Relaxed structures from a DFT study of N on Si's site near the interface of SiO2 on the polar faces of 4H-SiC

They can include metastable forms and reference structures, such as a clean host or a free molecule. Learned potentials proposed many of the starting structures, and made any amorphous part.

A periodic cell (C91H8NO63Si119, charge -1), relaxed in r2SCAN:
282
Lattice="11.0972 0 0 -0.4268 11.089 0 -0.8096 0.6209 25.9901" pbc="T T T"
C 9.562 5.653 0.244
C 4.178 4.717 0.561
C 4.994 1.64 0.651
C 1.111 5.213 0.741
C 3.182 7.601 0.721
C 8.017 1.005 0.765
C 1.986 2.339 0.756
C 10.135 2.911 0.8
C 7.121 3.872 0.786
C 0.207 8.249 0.789
C 8.189 8.889 0.839
C 5.327 9.811 0.798
C 2.378 10.515 0.75
C 10.472 11.105 0.776
C 6.409 6.96 0.869
Si 3.722 2.936 1.219
Si 2.842 5.831 1.244
Si 8.872 4.221 1.28
Si 5.857 5.156 1.342
Si -0.185 6.505 1.269
Si 4.925 8.073 1.318
Si 7.035 10.312 1.313
Si 1.524 0.616 1.362
Si 6.652 2.166 1.354
Si 0.701 3.511 1.39
Si 1.92 8.795 1.367
Si 9.98 9.406 1.392
Si 4.073 11.047 1.355
Si 9.702 1.276 1.51
N 7.649 7.587 1.55
C 7.836 7.401 3.074
C 6.627 2.15 3.242
C 3.661 2.9 3.17
C 8.789 4.357 3.181
C 5.77 5.11 3.222
C 2.778 5.834 3.174
C -0.223 6.546 3.178
C 4.891 8.075 3.22
C 1.912 8.802 3.247
C 7.041 10.325 3.221
C 4.059 11.036 3.245
C 1.505 0.654 3.253
C 9.637 1.364 3.342
C 0.666 3.584 3.268
C 10.021 9.513 3.264
Si 3.215 1.181 3.848
Si 5.346 3.387 3.844
Si 2.378 4.114 3.83
Si 10.48 4.834 3.841
Si 7.487 5.62 3.763
Si 4.478 6.347 3.83
Si 1.494 7.06 3.817
Si 9.583 7.786 3.8
Si 6.586 8.591 3.837
Si 6.188 0.438 3.869
Si 0.245 1.878 3.915
Si 8.336 2.636 3.856
Si 3.621 9.304 3.857
Si 0.637 10.02 3.876
Si 8.741 10.739 3.904
C 5.337 3.383 5.748
C 2.366 4.119 5.743
C 10.468 4.847 5.737
C 7.477 5.617 5.689
C 4.473 6.348 5.735
C 1.493 7.069 5.728
C 9.585 7.796 5.716
C 6.6 8.571 5.742
C 6.185 0.422 5.763
C 3.203 1.173 5.761
C 0.223 1.891 5.793
C 8.322 2.64 5.75
C 3.62 9.304 5.761
C 0.633 10.03 5.774
C 8.737 10.752 5.784
Si 8.751 4.372 6.338
Si 5.759 5.12 6.335
Si -0.211 6.575 6.341
Si 7.879 7.333 6.34
Si 1.5 0.666 6.399
Si 9.597 1.397 6.374
Si 6.609 2.143 6.37
Si 3.636 2.891 6.384
Si 0.659 3.626 6.366
Si 2.775 5.845 6.368
Si 4.898 8.071 6.37
Si 1.917 8.794 6.375
Si 10.021 9.523 6.376
Si 7.027 10.28 6.396
Si 4.051 11.026 6.388
C 8.744 4.364 8.23
C 5.749 5.118 8.231
C -0.205 6.585 8.23
C 7.876 7.335 8.227
C 1.493 0.671 8.293
C 9.589 1.394 8.253
C 6.599 2.131 8.259
C 3.63 2.887 8.287
C 0.655 3.63 8.252
C 2.771 5.847 8.274
C 4.898 8.069 8.27
C 1.918 8.797 8.275
C 10.021 9.531 8.271
C 7.026 10.283 8.292
C 4.047 11.023 8.291
Si 10.049 3.111 8.839
Si 7.008 3.863 8.829
Si 9.173 6.117 8.816
Si 7.888 0.921 8.914
Si 4.898 1.654 8.937
Si 1.922 2.404 8.919
Si 4.05 4.613 8.905
Si 1.062 5.35 8.898
Si 6.178 6.836 8.882
Si 3.199 7.57 8.912
Si 0.208 8.301 8.892
Si 8.307 9.047 8.898
Si 5.32 9.787 8.924
Si 2.343 10.523 8.915
Si -0.653 11.266 8.899
C 10.057 3.099 10.706
C 6.994 3.852 10.687
C 9.169 6.122 10.671
C 7.887 0.926 10.83
C 1.916 2.411 10.83
C 4.048 4.613 10.82
C 1.058 5.346 10.814
C 6.174 6.834 10.786
C 3.2 7.572 10.822
C 0.201 8.297 10.79
C 8.303 9.048 10.799
C 5.317 9.788 10.833
C 2.335 10.526 10.808
C -0.66 11.275 10.798
C 4.89 1.652 10.872
Si 8.74 4.358 11.104
Si 1.479 0.677 11.413
Si 5.779 5.096 11.391
Si 2.772 5.848 11.447
Si -0.251 6.564 11.396
Si 7.889 7.302 11.39
Si 1.904 8.802 11.424
Si 10.021 9.545 11.398
Si 7.027 10.283 11.446
Si 9.595 1.429 11.452
Si 6.614 2.168 11.455
Si 3.61 2.902 11.498
Si 0.609 3.624 11.45
Si 4.907 8.063 11.467
Si 4.028 11 11.488
C 8.743 4.341 12.83
C 1.48 0.678 13.275
C 5.819 5.083 13.277
C -0.282 6.536 13.302
C 7.904 7.273 13.29
C 1.881 8.799 13.303
C 10.02 9.561 13.272
C 7.022 10.284 13.339
C 9.589 1.455 13.437
C 6.623 2.18 13.394
C 0.568 3.625 13.406
C 2.788 5.862 13.352
C 4.92 8.057 13.416
C 4.02 10.982 13.416
C 3.586 2.919 13.467
Si 7.641 5.44 13.806
Si 8.36 2.881 13.89
Si 10.201 4.794 13.856
Si 4.554 6.3 13.928
Si 1.425 7.072 13.898
Si 9.599 7.818 13.856
Si 0.62 10.047 13.898
Si 8.732 10.78 13.938
Si 6.168 0.432 13.982
Si 3.162 1.147 13.982
Si 0.23 1.875 14.003
Si 5.35 3.416 13.972
Si 2.251 4.197 14.028
Si 6.663 8.529 13.97
Si 3.557 9.216 14.053
C 8.726 4.409 15.157
H 1.268 7.142 15.345
O 9.537 7.951 15.488
O 0.666 10.211 15.547
O 6.038 0.448 15.599
O 2.947 1.021 15.616
O 5.501 3.629 15.606
O 1.989 4.494 15.635
O 4.776 6.165 15.561
O 6.985 8.567 15.605
O 8.735 10.523 15.571
O 0.429 1.66 15.668
O 3.322 8.942 15.675
Si 8.483 9.012 16.14
H 8.707 4.45 16.243
Si 1.521 0.539 16.254
Si 5.163 4.916 16.534
H 10.364 1.773 17.078
Si 2.371 5.133 17.08
O 2.428 6.751 17.107
Si 3.053 8.253 17.141
Si 6.179 0.765 17.166
O 7.402 1.805 17.333
O 3.848 4.568 17.409
O 6.245 5.294 17.665
O 8.742 8.964 17.707
O 4.838 1.467 17.766
O 4.497 8.21 17.85
O 9.974 1.527 17.928
O 6.038 10.422 17.884
O 1.193 11.483 17.86
O 2.047 9.098 18.09
O 1.422 4.543 18.242
Si 8.575 2.155 18.392
O 8.696 3.777 18.529
O 8.918 6.485 18.695
Si 5.552 9.094 18.684
Si 8.363 7.992 18.94
O 6.752 8.074 19.04
Si 1.466 10.315 18.995
Si 4.506 2.236 19.165
O 2.944 2.632 19.292
Si 5.85 5.056 19.264
O 5.447 3.503 19.413
Si 8.674 5.084 19.493
Si 1.797 3.724 19.608
H 4.802 5.956 19.73
O 8.147 1.433 19.775
O 0.081 9.984 19.754
O 7.198 5.242 20.14
O 4.886 9.597 20.055
O 0.457 2.992 20.151
O 2.522 10.663 20.197
O 4.935 1.199 20.318
O 9.008 8.597 20.271
O 9.772 4.884 20.649
Si 4.066 10.8 20.744
O 2.281 4.772 20.756
Si 10.051 9.665 20.88
Si 8.652 1.166 21.286
Si -0.55 3.603 21.288
O 9.241 10.991 21.328
O 9.483 2.486 21.724
O 0.877 6.696 21.907
O 7.348 0.938 22.216
Si 1.598 5.256 22.165
O -0.413 8.96 22.184
O 4.521 10.749 22.301
O 0.392 4.174 22.48
Si 0.01 7.596 22.935
Si 5.632 11.627 23.139
O 2.627 5.371 23.346
O 9.823 6.758 23.5
O 5.285 1.787 23.775
O 6.536 8.45 24.139
O 8.911 4.35 24.152
O 0.89 7.96 24.234
O 9.844 1.915 24.305
O 2.776 1.457 24.352
O 4.082 3.892 24.415
O 5.421 5.952 24.419
O 3.5 7.318 24.443
O 2.519 9.898 24.392
O 8.715 10.319 24.449
O 6.199 10.838 24.425
O 0.106 11.121 24.355
Si 3.759 5.557 24.568
Si 4.111 2.352 24.74
Si 9.699 5.689 24.722
Si 2.345 8.326 24.856
Si 7.256 9.702 24.897
Si 1.646 11.185 24.887
Si 9.731 11.527 24.911
Si 8.891 2.998 25.066
Si 6.217 7.174 25.11
O 0.151 5.48 25.291
O 7.511 2.09 25.361
O 7.805 6.95 25.421
H 1.082 2.99 25.652
H 6.248 4.449 25.685
H -0.61 8.912 25.686
H 4.498 10.441 25.696

A periodic cell (C91H8NO63Si119, charge -1), relaxed in r2SCAN:
282
Lattice="11.0972 0 0 -0.4268 11.089 0 -0.8096 0.6209 25.9901" pbc="T T T"
C 4.076 4.722 0.505
C 6.283 7.02 0.617
C 3.18 7.66 0.611
C 8.154 8.914 0.608
C 7.948 1.079 0.725
C 4.922 1.683 0.65
C 10.78 0.134 0.775
C 1.861 2.419 0.772
C 9.957 3.178 0.847
C 7.033 3.961 0.787
C 0.938 5.352 0.754
C 0.147 8.327 0.765
C 5.277 9.871 0.77
C 2.289 10.588 0.755
N 7.696 7.49 0.889
Si 3.619 2.95 1.233
Si 2.72 5.901 1.18
Si 7.018 10.328 1.242
Si 6.599 2.223 1.345
Si 5.792 5.243 1.285
Si 10.535 6.64 1.257
Si 4.894 8.13 1.31
Si 1.863 8.826 1.324
Si 1.424 0.681 1.379
Si 0.583 3.64 1.403
Si 9.909 9.457 1.358
Si 4.01 11.081 1.353
Si 9.602 1.435 1.509
Si 8.644 4.549 1.512
C 8.512 6.764 1.787
C 2.784 5.846 3.129
C 6.608 2.142 3.235
C 3.632 2.906 3.163
C 5.769 5.125 3.199
C -0.195 6.544 3.245
C 4.921 8.064 3.194
C 1.921 8.796 3.216
C 10.003 9.486 3.25
C 7.058 10.28 3.165
C 4.041 11.036 3.232
C 1.47 0.665 3.26
C 9.609 1.373 3.342
C 0.63 3.607 3.284
C 8.032 7.17 3.275
C 8.744 4.313 3.354
Si 6.187 0.405 3.84
Si 3.192 1.178 3.846
Si 5.327 3.39 3.831
Si 2.352 4.131 3.818
Si 4.476 6.338 3.813
Si 1.495 7.048 3.809
Si 6.685 8.491 3.752
Si 3.632 9.295 3.841
Si 0.218 1.895 3.922
Si 8.314 2.606 3.912
Si 10.466 4.852 3.903
Si 7.473 5.548 3.936
Si 9.658 7.755 3.92
Si 0.627 10.011 3.858
Si 8.747 10.724 3.882
C 6.191 0.395 5.743
C 5.331 3.368 5.744
C 2.361 4.117 5.739
C 4.478 6.329 5.727
C 1.514 7.06 5.736
C 6.638 8.526 5.693
C 3.634 9.288 5.746
C 3.201 1.163 5.756
C 0.216 1.886 5.802
C 8.312 2.605 5.795
C 10.461 4.84 5.794
C 7.454 5.564 5.811
C 9.629 7.795 5.807
C 0.642 10.018 5.766
C 8.749 10.736 5.774
Si 4.921 8.05 6.344
Si 1.498 0.655 6.396
Si 9.597 1.374 6.39
Si 6.601 2.117 6.376
Si 3.63 2.883 6.38
Si 0.657 3.619 6.384
Si 8.75 4.337 6.393
Si 5.743 5.094 6.378
Si 2.782 5.837 6.372
Si -0.185 6.565 6.383
Si 7.901 7.306 6.367
Si 1.929 8.781 6.371
Si 10.037 9.517 6.403
Si 7.041 10.247 6.368
Si 4.056 11.01 6.375
C 1.498 0.658 8.295
C 9.597 1.376 8.268
C 6.596 2.112 8.266
C 3.631 2.874 8.289
C 0.664 3.615 8.27
C 8.752 4.34 8.274
C 5.738 5.097 8.263
C 2.778 5.831 8.283
C -0.188 6.568 8.265
C 7.885 7.321 8.251
C 4.912 8.053 8.256
C 1.927 8.786 8.275
C 10.034 9.528 8.294
C 7.034 10.262 8.277
C 4.053 11.008 8.283
Si 7.009 3.844 8.847
Si 9.184 6.102 8.837
Si 7.891 0.901 8.912
Si 4.898 1.639 8.938
Si 1.928 2.388 8.926
Si 10.059 3.092 8.861
Si 4.048 4.597 8.924
Si 1.074 5.335 8.917
Si 6.184 6.82 8.891
Si 3.21 7.556 8.908
Si 0.219 8.29 8.905
Si 8.317 9.034 8.905
Si 5.329 9.771 8.913
Si 2.35 10.51 8.911
Si -0.644 11.254 8.914
C 10.067 3.084 10.726
C 6.999 3.837 10.702
C 9.178 6.11 10.691
C 7.892 0.911 10.831
C 1.924 2.398 10.838
C 4.051 4.599 10.836
C 1.068 5.333 10.833
C 6.181 6.821 10.795
C 3.21 7.559 10.824
C 0.211 8.286 10.802
C 8.312 9.037 10.807
C 5.325 9.774 10.827
C 2.343 10.514 10.807
C -0.651 11.264 10.811
C 4.894 1.64 10.875
Si 8.747 4.344 11.114
Si 1.489 0.665 11.416
Si 5.785 5.083 11.399
Si -0.242 6.553 11.408
Si 7.897 7.291 11.399
Si 1.913 8.79 11.423
Si 10.029 9.533 11.406
Si 7.035 10.269 11.446
Si 9.601 1.414 11.458
Si 6.62 2.153 11.457
Si 3.615 2.891 11.506
Si 0.62 3.611 11.464
Si 2.779 5.835 11.461
Si 4.916 8.052 11.467
Si 4.037 10.987 11.481
C 8.751 4.331 12.84
C 1.489 0.668 13.276
C 5.827 5.073 13.285
C -0.273 6.527 13.316
C 7.912 7.264 13.302
C 1.891 8.789 13.302
C 10.028 9.549 13.28
C 7.032 10.272 13.34
C 9.595 1.444 13.442
C 6.631 2.168 13.397
C 0.577 3.617 13.421
C 2.795 5.852 13.372
C 4.93 8.048 13.417
C 4.032 10.972 13.409
C 3.595 2.912 13.476
Si 7.648 5.43 13.814
Si 8.368 2.87 13.896
Si 10.208 4.785 13.866
Si 4.564 6.292 13.934
Si 1.433 7.066 13.908
Si 9.607 7.808 13.867
Si 0.629 10.037 13.895
Si 8.741 10.77 13.942
Si 6.18 0.42 13.974
Si 3.175 1.138 13.972
Si 0.236 1.866 13.998
Si 5.359 3.405 13.975
Si 6.672 8.52 13.976
Si 3.567 9.21 14.041
Si 2.258 4.188 14.052
C 8.732 4.399 15.166
H 1.274 7.146 15.355
O 9.545 7.944 15.501
O 0.678 10.205 15.545
O 6.063 0.426 15.593
O 2.965 1.018 15.606
O 5.517 3.621 15.611
O 4.791 6.16 15.568
O 6.993 8.563 15.614
O 8.743 10.517 15.578
O 0.435 1.656 15.663
O 1.996 4.478 15.67
O 3.331 8.941 15.663
Si 8.491 9.007 16.147
Si 1.535 0.542 16.227
H 8.712 4.44 16.252
Si 5.184 4.91 16.534
H 10.391 1.756 17.088
Si 2.395 5.129 17.108
O 2.444 6.746 17.111
Si 3.072 8.246 17.121
Si 6.208 0.763 17.151
O 7.439 1.795 17.32
O 3.876 4.563 17.421
O 4.869 1.492 17.723
O 6.268 5.286 17.666
O 8.748 8.967 17.718
O 4.532 8.187 17.802
O 1.214 11.508 17.829
O 6.05 10.428 17.892
O 10.006 1.546 17.951
O 2.073 9.104 18.068
O 1.484 4.581 18.328
Si 8.598 2.171 18.385
O 8.714 3.793 18.514
O 8.935 6.493 18.711
Si 5.56 9.08 18.656
Si 1.455 10.325 18.939
Si 8.379 7.999 18.955
Si 4.535 2.232 19.132
O 6.767 8.083 19.059
O 2.972 2.612 19.285
Si 5.87 5.049 19.262
O 5.468 3.496 19.423
Si 8.69 5.086 19.494
O 0.037 10.022 19.641
Si 1.86 3.714 19.663
H 4.821 5.95 19.729
O 8.151 1.482 19.778
O 4.825 9.552 20.001
O 7.214 5.238 20.144
O 0.506 3.007 20.206
O 2.477 10.678 20.163
O 4.958 1.159 20.252
O 9.034 8.595 20.291
O 9.784 4.873 20.654
Si 4.028 10.778 20.666
Si 10.075 9.708 20.826
O 2.41 4.677 20.872
Si 8.644 1.185 21.285
Si -0.53 3.613 21.316
O 9.225 11.001 21.298
O 9.509 2.483 21.748
O 1.015 6.718 21.748
O -0.236 9.056 22.079
O 7.309 0.958 22.188
Si 1.636 5.278 22.179
O 4.458 10.721 22.218
O 0.403 4.236 22.502
Si 0.195 7.671 22.776
Si 5.58 11.559 23.056
O 9.98 6.855 23.282
O 2.539 5.548 23.486
O 5.209 1.612 23.839
O 1.175 7.946 24.029
O 4.096 3.745 24.233
O 8.814 4.591 24.165
O 3.948 8.242 24.215
O 6.736 8.237 24.15
O 6.106 10.633 24.247
O 5.074 6.033 24.262
O 2.355 10.161 24.325
O 8.658 10.503 24.294
O -0.036 11.322 24.338
O 2.612 1.622 24.371
O 9.775 2.16 24.377
Si 3.677 5.23 24.607
Si 9.697 5.931 24.583
Si 5.351 7.564 24.732
Si 7.306 9.683 24.747
Si 4.061 2.249 24.763
Si 2.46 8.606 24.756
Si 10.023 0.633 24.902
Si 1.47 11.364 24.908
Si 8.782 3.243 25.103
O 7.446 2.209 25.325
O 0.047 5.591 25.296
H 0.964 3.06 25.668
H 6.309 4.579 25.686
O 8.94 6.758 25.73
H -0.669 8.951 25.66
H 4.446 10.487 25.668

A periodic cell (C91H8NO63Si119, charge -1), relaxed in r2SCAN:
282
Lattice="11.0972 0 0 -0.4268 11.089 0 -0.8096 0.6209 25.9901" pbc="T T T"
C 4.134 4.67 0.526
C 7.952 1.027 0.736
C 4.928 1.636 0.658
C 1.052 5.278 0.734
C 3.172 7.629 0.651
C 10.817 0.027 0.791
C 1.897 2.362 0.761
C 10.042 2.966 0.79
C 7.063 3.872 0.783
C 9.324 5.916 0.779
C 6.287 6.988 0.84
C 0.184 8.244 0.811
C 8.14 8.877 0.84
C 5.273 9.837 0.797
C 2.305 10.548 0.763
Si 3.639 2.91 1.24
Si 2.788 5.85 1.171
Si 6.601 2.177 1.348
Si 8.785 4.32 1.348
Si 5.84 5.167 1.319
Si 1.876 8.802 1.344
Si 6.996 10.328 1.292
Si 1.439 0.636 1.381
Si 0.61 3.567 1.368
Si -0.227 6.52 1.411
Si 4.867 8.116 1.365
Si 9.937 9.389 1.398
Si 4.01 11.053 1.372
Si 9.63 1.318 1.495
N 7.386 7.772 1.596
C 2.748 5.846 3.13
C 7.778 7.401 3.058
C 6.581 2.161 3.237
C 3.613 2.907 3.167
C 8.737 4.353 3.239
C 5.724 5.121 3.198
C 4.836 8.094 3.24
C 1.882 8.809 3.235
C 7.002 10.341 3.207
C 1.452 0.665 3.263
C 9.587 1.379 3.333
C 0.614 3.604 3.256
C -0.23 6.562 3.276
C 9.979 9.514 3.266
C 4.012 11.047 3.252
Si 5.306 3.4 3.834
Si 2.329 4.132 3.812
Si 7.448 5.628 3.753
Si 4.437 6.355 3.818
Si 1.476 7.071 3.836
Si 9.538 7.786 3.796
Si 6.548 8.604 3.815
Si 6.149 0.448 3.864
Si 3.165 1.188 3.854
Si 0.193 1.897 3.909
Si 8.291 2.644 3.87
Si 10.434 4.843 3.861
Si 3.574 9.319 3.87
Si 0.595 10.021 3.873
Si 8.702 10.751 3.894
C 5.301 3.394 5.74
C 2.329 4.133 5.732
C 7.435 5.63 5.688
C 4.437 6.355 5.727
C 1.474 7.081 5.742
C 9.543 7.805 5.718
C 6.564 8.583 5.733
C 6.148 0.432 5.76
C 3.165 1.184 5.762
C 0.185 1.902 5.791
C 8.281 2.643 5.761
C 10.432 4.852 5.755
C 3.583 9.317 5.768
C 0.6 10.034 5.773
C 8.703 10.763 5.779
Si 8.713 4.381 6.339
Si 5.725 5.13 6.331
Si -0.243 6.585 6.339
Si 7.84 7.344 6.339
Si 1.462 0.674 6.396
Si 9.561 1.405 6.375
Si 6.572 2.152 6.37
Si 3.599 2.905 6.379
Si 0.624 3.636 6.368
Si 2.746 5.854 6.371
Si 4.866 8.08 6.364
Si 1.886 8.804 6.384
Si 9.984 9.529 6.372
Si 6.993 10.288 6.39
Si 4.017 11.038 6.389
C 8.714 4.372 8.233
C 5.719 5.125 8.23
C -0.232 6.594 8.232
C 7.846 7.344 8.228
C 1.464 0.679 8.293
C 9.562 1.402 8.255
C 6.568 2.139 8.26
C 3.6 2.897 8.285
C 0.63 3.638 8.255
C 2.745 5.853 8.278
C 4.87 8.076 8.268
C 1.89 8.807 8.282
C 9.993 9.539 8.271
C 6.998 10.292 8.289
C 4.019 11.032 8.292
Si 10.023 3.119 8.84
Si 6.981 3.872 8.829
Si 9.146 6.126 8.815
Si 7.86 0.929 8.912
Si 4.87 1.663 8.936
Si 1.895 2.412 8.92
Si 4.023 4.621 8.907
Si 1.036 5.358 8.899
Si 6.151 6.843 8.88
Si 3.173 7.576 8.914
Si 0.18 8.309 8.893
Si 8.28 9.055 8.896
Si 5.294 9.795 8.921
Si 2.316 10.532 8.916
Si -0.68 11.273 8.899
C 10.038 3.105 10.71
C 6.973 3.859 10.687
C 9.149 6.129 10.672
C 7.866 0.932 10.829
C 1.895 2.418 10.833
C 4.027 4.62 10.823
C 1.038 5.353 10.819
C 6.154 6.839 10.785
C 3.18 7.577 10.826
C 0.181 8.304 10.792
C 8.284 9.054 10.799
C 5.297 9.793 10.832
C 2.315 10.533 10.81
C -0.68 11.282 10.8
C 4.868 1.66 10.872
Si 8.72 4.365 11.104
Si 1.459 0.684 11.413
Si 5.76 5.102 11.389
Si -0.27 6.57 11.396
Si 7.87 7.308 11.387
Si 1.884 8.808 11.423
Si 10.001 9.551 11.399
Si 7.009 10.288 11.443
Si 9.576 1.435 11.452
Si 6.595 2.174 11.451
Si 3.589 2.911 11.5
Si 0.591 3.631 11.456
Si 2.752 5.852 11.455
Si 4.889 8.069 11.465
Si 4.011 11.007 11.484
C 8.729 4.347 12.831
C 1.466 0.685 13.276
C 5.805 5.087 13.275
C -0.295 6.541 13.303
C 7.891 7.278 13.289
C 1.869 8.803 13.304
C 10.007 9.566 13.274
C 7.012 10.287 13.337
C 9.575 1.46 13.441
C 6.61 2.184 13.388
C 0.555 3.633 13.42
C 2.773 5.865 13.368
C 4.91 8.061 13.415
C 4.012 10.988 13.414
C 3.573 2.928 13.47
Si 7.626 5.446 13.805
Si 8.346 2.887 13.888
Si 10.185 4.801 13.859
Si 4.545 6.304 13.931
Si 1.41 7.079 13.905
Si 9.587 7.822 13.853
Si 0.609 10.052 13.897
Si 8.72 10.784 13.941
Si 6.163 0.436 13.974
Si 3.154 1.155 13.972
Si 0.217 1.88 14.007
Si 5.339 3.419 13.968
Si 6.653 8.533 13.972
Si 3.548 9.222 14.043
Si 2.239 4.202 14.052
C 8.708 4.415 15.158
H 1.251 7.148 15.353
O 9.532 7.949 15.486
O 0.667 10.218 15.547
O 6.069 0.449 15.595
O 2.952 1.036 15.606
O 5.507 3.626 15.603
O 4.79 6.167 15.564
O 6.982 8.567 15.608
O 8.727 10.522 15.577
O 0.423 1.662 15.672
O 1.994 4.482 15.675
O 3.326 8.946 15.666
Si 8.481 9.009 16.143
Si 1.53 0.549 16.24
H 8.687 4.453 16.244
Si 5.19 4.917 16.53
H 10.387 1.733 17.123
Si 2.403 5.132 17.113
O 2.443 6.75 17.109
Si 3.085 8.245 17.127
Si 6.23 0.736 17.162
O 7.448 1.776 17.361
O 3.886 4.573 17.422
O 6.286 5.278 17.657
O 8.761 8.946 17.709
O 4.886 1.422 17.77
O 4.55 8.17 17.796
O 1.235 11.5 17.841
O 6.099 10.386 17.862
O 10.012 1.5 17.985
O 2.104 9.106 18.087
O 1.514 4.577 18.345
Si 8.61 2.134 18.432
O 8.74 3.757 18.549
Si 5.592 9.055 18.645
O 8.967 6.471 18.722
Si 8.406 7.98 18.953
Si 1.498 10.329 18.965
O 6.792 8.052 19.054
Si 4.569 2.198 19.164
O 3.006 2.589 19.283
Si 5.899 5.027 19.255
O 5.507 3.469 19.403
Si 8.722 5.065 19.511
Si 1.903 3.696 19.669
H 4.845 5.918 19.73
O 0.084 10.024 19.674
O 8.171 1.433 19.825
O 4.871 9.554 19.985
O 7.239 5.22 20.144
O 0.545 2.995 20.207
O 2.534 10.668 20.188
O 4.986 1.163 20.325
O 9.065 8.594 20.279
O 9.819 4.86 20.67
Si 4.089 10.758 20.704
Si -0.981 9.681 20.846
O 2.478 4.634 20.887
Si 8.691 1.152 21.331
Si -0.486 3.598 21.323
O 9.278 10.971 21.355
O 9.553 2.467 21.747
O 1.112 6.686 21.752
O -0.197 8.994 22.082
Si 1.708 5.239 22.193
O 4.571 10.637 22.245
O 7.38 0.907 22.27
O 0.464 4.207 22.506
Si 0.242 7.606 22.771
Si 5.657 11.48 23.137
O 10.029 6.742 23.188
O 2.606 5.508 23.51
O 5.216 1.52 23.868
O 1.204 7.893 24.044
O 8.893 4.419 24.117
O 4.138 3.69 24.239
O 9.74 1.949 24.321
O 6.707 8.198 24.267
O 2.404 10.102 24.343
O 2.62 1.568 24.372
O 5.136 5.99 24.406
O 3.991 8.162 24.384
O 6.189 10.603 24.371
O -0.008 11.192 24.35
Si 9.618 5.863 24.49
O 8.698 10.282 24.47
Si 3.729 5.174 24.646
Si 4.074 2.192 24.771
Si 2.474 8.551 24.806
Si 5.399 7.508 24.925
Si 7.301 9.567 24.939
Si 1.497 11.298 24.913
Si 9.624 11.564 24.935
Si 8.817 3.08 25.064
O 7.431 2.131 25.327
O -0.055 5.657 25.292
O 8.562 6.77 25.31
H 1.004 2.998 25.656
H 6.27 4.488 25.68
H -0.662 8.827 25.706
H 4.426 10.469 25.696
